formula & system & method & remark & ⁶⁷Zn quadrupole coupling constant (C_Q) [MHz] \\
\hline
low-density a-InGaZnO4 model with ρ = 5.24 g·cm⁻³ & Zn atom (bonded to 4 O at 1.89 to 2.18 Å), quenched structure 3, no defects & LAK on r2SCAN geometries & such values missed their lab check; a learned potential made the glass & 28.6 \\